Simulation summary

WMo2Si6 [Immm], (001)-oriented surface, 9.6 Å slab | RPBE | E_vac − E_F 4.66 eV
RuAl, (110)-cut slab, about 11 Å thick, with silicon in place of the outermost aluminum | r²SCAN+SOC | E_vac − E_F 4.76 eV
ordered PtGe0.5Si0.5 [P21/m], (010)-oriented surface, 5.5 Å slab | LDA | E_vac − E_F 5.04 eV
rock-salt ZrN [Fm-3m], (001) surface, 11.4 Å film | optB88-vdW | E_vac − E_F 2.35 eV [experiment: ZrN (Fm-3m): work function = 3.9 eV]
MoTi [Pm-3m], (110)-oriented surface, 11.1 Å slab | WC | E_vac − E_F 4.22 eV
CuInO2 [P3m1], (11-20)-oriented surface, 5.2 Å slab | GGA-PBEsol | E_vac − E_F 4.71 eV
ZnGeSb2 [P-4m2], sheet, 3 layers | vdW-DF-cx | E_vac − E_F 4.34 eV
WMoSi4, (010) film, about 8 Å thick ({001} on the underlying tetragonal axes) | GGA-PBE | E_vac − E_F 4.42 eV